Q: What does r2SCAN+rVV10 give for a free-standing (100) film of 8 cation layers cut from anatase (I41/amd) TiO2 (2×1 cell, with 2 × (O replaced by 2 Cl) on each face per 72 Å² cell) (remark: not checked against measurements)?
A: The mean cation q_Bader (cation layer 1 from the surface, two-face average) is 2.27 e, the mean cation q_Bader (cation layer 2 from the surface, two-face average) is 2.32 e, the mean cation q_Bader (cation layer 3 from the surface, two-face average) is 2.35 e and the mean cation q_Bader (cation layer 4 from the surface, two-face average) is 2.36 e.

Q: What does RPBE//rev-vdW-DF2 give for the elementary step SiH3* → SiH2* + H* on RuSi(110) (CsCl structure, Ru/Si termination) precovered with 14.4 Si nm⁻² (0.97 nm² cell) (remark: not checked against measurements; the surface itself rearranges)?
A: The reaction energy with each species adsorbed separately is 0.13 eV.

Task: estimate the PBE0-D3(BJ)/SMD//B3LYP-D4 result for aqueous H2O2/F⁻ oxidation of the Si-Ge bond in a SiH2(OH)-GeH3 cluster representing SiGe (3 further explicit waters, etchant at 1 mol/L, its parts already together, multistep oxidation) (remark: this method missed its lab check; ωB97M-V's barriers for Ge and SiGe are far above those from measured etch rates).
Answer: Gibbs free energy barrier at 25 °C (largest rise from the reactants or any preceding minimum) 52.1 kJ/mol and base-10 logarithm of the per-bond Eyring rate in s⁻¹ at 25 °C and a pre-associated etchant concentration of 1 mol L⁻¹ 3.7

Task: estimate the r2SCAN molecular dynamics result for the recoil ejection of F from the surface of Si(110), with one H on each top Si atom, then modified (H replaced by F: 4.8 per nm²) (kick along the outward normal to the F atom, which has 1 F-Si bond to the surface and lies 0.01 Å below the highest atom, 1.25 nm² cell at 0 K, one trajectory after a recoil of 7.096 eV).
Answer: magnetization integrated over the atomic spheres of the F at 6.57 fs 0.00 Bohr magnetons, magnetization integrated over the atomic spheres of the F at 14.18 fs 0.00 Bohr magnetons, magnetization integrated over the atomic spheres of the F at 23.05 fs 0.00 Bohr magnetons, magnetization integrated over the atomic spheres of the F at 33.55 fs 0.40 Bohr magnetons, magnetization integrated over the atomic spheres of the F at 47.05 fs 0.51 Bohr magnetons and magnetization integrated over the atomic spheres of the F at 63.55 fs 0.56 Bohr magnetons

Q: What does rev-vdW-DF2 give for the transition state for O penetration into the Pt(111) surface (the most weakly bound atom of an adsorbed layer of 14.8 O atoms/nm² (7 per cell), with the others left on the surface, between its most stable site up to 2.15 Å deep and that 2.15 to 4.3 Å deep) (remark: the saddle leads to a state with a displaced host atom)?
A: The lower of the two O vibrational frequencies perpendicular to the path (host atoms fixed) is 367 1/cm and the higher frequency of the two O modes orthogonal to the reaction coordinate in a rigid host is 482 1/cm.

Q: What does LC-ωPBE give for a dangling bond of Ge3≡Ge• type near the Ge(001)/GeO2 interface (1.5 Å into the Ge from interface 2, total charge 0, reaction: Ge• + H2O → Ge-OH + H) (remark: one path at one site in one model; not checked against measurements)?
A: The initial-state energy relative to the isolated neutral dangling bond and gas-phase H2O is 0.02 eV.

Task: estimate the GGA-PBEsol result for Ta at the Σ9 (114)[1-10] symmetric tilt grain boundary in fcc Ir (one solute atom per 1.25 nm²) (remark: only its sign in r2SCAN was checked against measurements; the parted cell's thin grains changed as it relaxed).
Answer: Rice-Wang change in cleavage work per impurity atom (negative when embrittling), impurity left in place on cleavage 0.70 eV

Q: What does r2SCAN+rVV10 give for one Ar atom in non-crystalline SnO2 (at one cell's lowest site, centred 2.3 Å from the nearest atom of the undisturbed glass, closest contact Ar to O 2.60 Å, at rest) (remark: a learned potential made the glass)?
A: The net Bader charge of the argon atom is -0.02 e, the displacement of the most displaced atom of the amorphous host is 0.38 Å and the glass deformation energy E_def is 0.38 eV.

Q: What does one-shot HSE06 on r2SCAN+rVV10 orbitals and geometries give for a slab model of the tetragonal ZrO2 (001) surface (P42/nmc, free-standing, 6 cation layers) (indexed on a 3.6 × 3.6 × 5.2 Å cell, in-plane lattice relaxed, with areas as cut, bare) (remark: not checked against measurements; the film left that phase as it relaxed, and what it became depends on the search)?
A: The slab energy in excess of the bulk crystal divided by the total area of both surfaces is 0.663 J/m² and the total energy relative to the bulk m-phase (P21/c) is 275.0 meV per cation.

Q: What does r2SCAN+rVV10 give for a top Sr atom (originally bonded to 7 F) carrying 1 I (the surface has 1 F fewer) on (111) SrF2 surface (1.29 nm² cell)?
A: The Bader charge on Sr is 1.69 e, the outward displacement Δz of the strontium atom is 0.01 Å, the shortest bond distance from the Sr atom to the surface is 2.44 Å and the Nb(Sr–surface), remaining is 6.

Task: estimate the DD-PBE0 on HSE06 geometries result for F_N-P_N in wurtzite gallium nitride (charge +1, spin 1/2, about C1 symmetry, nucleus: Ga with 2 N at 1.92 Å and 1 P at 2.23 Å, with the most spin) (remark: this charge is never the stable one).
Answer: CQ(⁶⁹Ga) 39.4 MHz and site spin magnetisation (Voronoi-cell integration) 0.312 electrons

Task: estimate the r²SCAN result for the Cr-doped (10-11)[1-210] symmetric tilt GB in hcp Ru (substituting on the most compressed Ru site, one solute atom per 0.66 nm²) (remark: this method missed its lab check).
Answer: segregation energy relative to a substitutional site in bulk Ru (negative = favorable segregation) -0.22 eV

Task: estimate the rev-vdW-DF2 result for the band of the symmetric Rh-O stretch of O bonded to C and three Rh (mixed with the motion of the slab's own bonds; skeletal bend at Rh bonded to O and 9 Rh; one mode per cell) at the reacting site before the step OMe* → O* + CH3* (earlier: OMe is adsorbed alone) on bare rhodium (111) substrate (1.0 nm² cell) (remark: not checked against measurements).
Answer: IIR per cell (E ⊥ surface) 1.0 km/mol

Q: What does ωB97M-V/SMD//B3LYP-D4 give for NH2O⁻-induced rupture of the Si–Si bond in the model silicon cluster SiH3-SiH3 in water (3 further explicit waters, etchant at 1 mol/L, associative path) (remark: this method missed its lab check)?
A: The ΔG of the reactant complex vs. separated reactants (25 °C) is 19.5 kJ/mol, the Gibbs free energy at 25 °C of adduct intermediate Int1 referenced to the infinitely separated reactants is 7.6 kJ/mol, the ΔG(separated reactants → Int2) at 25 °C, with the bond cleaved and a new substituent on the central atom is 34.7 kJ/mol, the Gibbs energy ΔG of transition state 3 (hydrogen transfer step) with respect to infinitely separated reactants at 25 °C is 38.7 kJ/mol and the ΔG of the product complex vs. separated reactants (25 °C) is -82.6 kJ/mol.

Task: estimate the r²SCAN result for Ni at the Σ11 (332)[1-10] symmetric tilt grain boundary of fcc Cu (one solute atom per 1.20 nm²) (remark: not checked against measurements).
Answer: free surface segregation energy E_seg (bulk Cu substitutional reference, most stable site on either fracture surface, exothermic negative) 0.01 eV

Task: estimate the RPBE//r2SCAN+rVV10 result for the reaction O-GeF3* + H2O → O-GeF2(OH)* + HF (co-reactant's ligand exchange; following O-H* + GeF4 → O-GeF3* + HF; the grafted Ge is bonded to one O of the surface) on hydroxylated α-cristobalite SiO2(101) (single silanols, 4.9 OH/nm²) (1.63 nm² cell) (remark: r2SCAN+rVV10 missed its lab check on barriers; a higher saddle may lie on the way).
Answer: E_act (adsorbed reactants → TS) 0.51 eV, energy of the transition state with respect to the infinitely separated reactants 0.33 eV, transition-state energy relative to the adsorbed products 0.50 eV and overall barrier Eb (biggest climb from any state to a downstream state, up to and including desorption) 0.51 eV

Q: What does dielectric-dependent r2SCAN hybrid on r2SCAN geometries give for yttrium on the aluminum sublattice at a threading mixed dislocation with b = 1/3⟨11-23⟩ in aluminum nitride (AlN) (space group P6_3mc, hexagonal) (Burgers vector 1/3⟨11-23⟩, line along [0001], glide plane (1-100), lowest core structure found, one defect per 10.0 Å of line) (remark: the same calculation in r2SCAN missed its lab check in Si; may not be converged with the cell's size)?
A: The dislocation binding energy of the defect with charge 0, positive if attractive is 2.81 eV.

Task: estimate the r2SCAN+rVV10 result for the reaction O-H* + O-Ti(OH)3* → (O)2Ti(OH)2* + H2O (condensation; following O-H* + TiCl4 → O-TiCl3* + HCl and then O-TiCl3* + H2O → O-TiCl2(OH)* + HCl and then O-TiCl2(OH)* + H2O → O-TiCl(OH)2* + HCl and then O-TiCl(OH)2* + H2O → O-Ti(OH)3* + HCl; the grafted Ti is bonded to one O and two OH of the surface) on (0001) surface of α-Al2O3, hydroxylated with 15.3 bridging OH per nm² (1.37 nm² cell).
Answer: TS bond length of the new H-O bond 1.20 Å, TS bond length of the scissile O-H bond 1.22 Å, TS bond length of the scissile Ti-O bond 2.08 Å and saddle-point imaginary-mode frequency (lower bound) 762 1/cm

Q: What does r²SCAN give for an O atom (bonded to 3 Ga; 3.17 Å from the defect) at an O vacancy holding one H (charge -1; as H on metal; the missing O was bonded to 1 Ga and 3 Zn; nearest metals Zn at 1.7 Å, Ga at 1.8 Å, Zn at 2.1 Å, Zn at 2.1 Å and Ga at 3.4 Å) in amorphous In-Ga-Zn-O (In:Ga:Zn = 1:3:6) (remark: not checked against measurements; a learned potential made the glass; it may ionize in a larger cell; metals trap two of the electrons, and in HSE06 such forms are almost never as stable as charge +1; without the cell's charged background, about 0.2 eV higher per unit of positive charge; with the core hole its sign may differ)?
A: The initial-state ΔBE(O 1s) vs. the O mean in the defect-free film is 0.45 eV and the initial-state chemical shift of the O 1s XPS binding energy from the same atom's defect-free value is -0.06 eV.

Q: What does transition-state theory on HSE06-D3(BJ)//r2SCAN+rVV10 give for the etch step (*Ge)2(*SiH)Ge• + CH2F2(g) → (*Ge)2(*SiH)GeF + CH2F(g) (the dangling bond taking F from CH2F2) on Si0.5Ge0.5(100)-(2×1), with one H on each dimer atom (1.22 nm² cell) (remark: this method missed its lab check on barriers; one random arrangement of the alloy; semilocal DFT tends to lower or remove radicals' barriers)?
A: The log10 of the reaction rate per free site in s⁻¹ from the gas phase at 1 Torr and 25 °C is -18.2, the log10 of the reaction rate per free site in s⁻¹ from the gas phase at 1 Torr and 250 °C is -9.0, the log10 of the reaction rate per free site in s⁻¹ from the gas phase at 1 Torr and 600 °C is -3.8, the log10 of the rate constant in s⁻¹ for reaction from the adsorbed state at 25 °C is -10.5 and the log10 of the rate constant in s⁻¹ for reaction from the adsorbed state at 250 °C is -0.5.

Q: What does LAK on r2SCAN+rVV10 geometries give for 2H-WSe2 (P63/mmc) with V on 12.5% of the W sites (2.0×10²¹ cm⁻³) (bulk layered crystal, periodic array of neutral dopants, at the undoped r2SCAN+rVV10 lattice, no spin-orbit coupling) (remark: not checked against measurements)?
A: The doping-induced shift of the lowest majority-spin CBM sublevel is -0.065 eV, the spectral weight of the lowest majority-spin level of the split conduction band minimum is 27 %, the doping-induced shift of the second-lowest majority-spin CBM sublevel is 0.058 eV and the percentage spectral weight of the second-lowest split CBM level, majority-spin channel is 59 %.

Q: What does r2SCAN with HSE06 band edges give for a substitutional vanadium impurity at the Mg site in Zn3MgSe4 (space group P-43m, cubic) (an ordered alloy, in the growth that favours it most, with chemical potentials relative to the elements of -0.44 eV for V and -1.24 eV for Mg) (remark: an unsure finite-size correction; not checked against measurements)?
A: The defect formation energy at the valence band maximum (q = +3) is -0.15 eV.

Q: What does r2SCAN+rVV10 give for an unsupported 6-cation-layer (111) slab cleaved from ferroelectric o-HfO2 (Pca21) (polar axis c, with 1 × (OH⁻ added on the positive face and H⁺ added on the negative face) per 45 Å² cell) (remark: not checked against measurements)?
A: The cation layer 1 effective coordination number (layers numbered from the +P face) is 6.1, the cation layer 2 effective coordination number (layers numbered from the +P face) is 6.8, the cation layer 3 effective coordination number (layers numbered from the +P face) is 6.8, the cation layer 4 effective coordination number (layers numbered from the +P face) is 6.8, the cation layer 5 effective coordination number (layers numbered from the +P face) is 6.8 and the cation layer 6 effective coordination number (layers numbered from the +P face) is 5.9.

Task: estimate the GGA-PBEsol result for the band of the wag of CH2 bonded to two C (one mode per cell) at the reacting site after the step N-H* + Si(nPr)(OMe)3 → N-Si(nPr)(OMe)2* + MeOH on β-Si3N4(0001) with surface densities of 6.0 nm⁻² for NH2 and 6.0 nm⁻² for NH (1.5 nm² cell) (remark: not checked against measurements; the product may have lower forms).
Answer: IIR per cell (E ⊥ surface) 1.8 km/mol